Q: What does vdW-DF-cx+U+SOC give for MgZn2NiO4 in Cmmm (remark: doubtful: it includes the strain energy of another functional's geometry)?
A: The mixing enthalpy with respect to Cmmm Mg$_3$NiO$_4$ and Cmmm Zn$_3$NiO$_4$ is -10.10 meV atom⁻¹.